DFT results

When a (001)-cut slab of LaRuIn4 (approximately 15 Å thick, indexed in the ordered unit cell, with Sn on the outermost In sites) is calculated with HSE06 hybrid DFT, the theoretical band gap is 0.00 eV.
We ran WC on Au13Cu2 (P-1) and found that its theoretical band gap is 0.00 eV.
When tetragonal ordered Ba0.5Ca0.5O (P4/mmm) is calculated with r2SCAN meta-GGA, the theoretical band gap is 2.49 eV.
We ran DFT (PBEsol) on a (110)-cut slab of Fe2PtAu (~8 Å thick, outermost Au replaced by Ag) and found that its theoretical band gap is 0.00 eV.
We ran HSE06 hybrid DFT on monoclinic SnPbSeTe (C2) and found that its theoretical band gap is 0.34 eV.
We ran HSE06 hybrid DFT on a (001)-cut slab of In6GaBi2 (approximately 8 Å thick, indexed in the ordered unit cell, with Sn on the outermost In sites) and found that its theoretical band gap is 0.00 eV.
We ran HSE06 hybrid DFT on tetragonal TiAg4(100) (I4/m) (9.6-Å-thick slab) and found that its theoretical band gap is 0.00 eV.
We ran HSE06 hybrid DFT on orthorhombic Na4TlI5(010) (Immm) (6.6-Å-thick slab) and found that its theoretical band gap is 4.46 eV.